Simulation summary

According to r2SCAN meta-GGA, CsSc6Se8 (P2/m) has a formation energy from the elements of -1.9 eV atom⁻¹.

At the HSE06 hybrid DFT level, ZrSn<sub>2</sub> (Cmcm, no. 63) shows a formation energy from the elements of -0.5 eV atom⁻¹.

At the r2SCAN+D4 level, monoclinic GaTe shows a volumetric mass density of 5.33 g/cm3 and an E<sub>compound</sub> − E<sub>competing</sub> phases of -89 meV/atom. As measured, it has a density of 5.44 g/cm³ (monoclinic).

According to r2SCAN+U, scaled to measurement, CaHfGeO<sub>5</sub> (C2/c, no. 15) has a Mn²⁺ emission energy (r2SCAN+U) of 2.03 eV.